Sr2ZrPbO6 (space group P4/mmm) was studied in LDA, where its formation energy equals -2.8 eV/atom.

HgCd₄Se₅ (space group P3m1) (P3m1 atomic arrangement with 10% mixed pairs) was studied in LDA, where its formation energy equals -0.5 eV/atom.

Al4PAs2Sb (space group Pmm2) was studied in PET-MAD-S 1.6 (machine-learned potential), where its formation energy equals -0.5 eV/atom.

Nb₃HfSi₂C₆ (space group P3m1) was studied in PBEsol (remark: doubtful: it includes the strain energy of another functional's geometry), where its formation energy equals 0.0 eV/atom.

Within PBE+U, ZnEuSi₂ (space group I4₁/amd) is found to have a formation energy of -0.3 eV/atom.

Within PBEsol, InScMgC (space group P6̄m2) is found to have a formation energy of -0.2 eV/atom.

Within PBEsol, Al₃C₂Si (space group P6₃/mmc) is found to have a formation energy of 0.1 eV/atom.

Sn₂Hg₄S₄TeSe (space group Amm2) was studied in PET-OMAD-S (machine-learned potential), where its formation energy equals -0.2 eV/atom.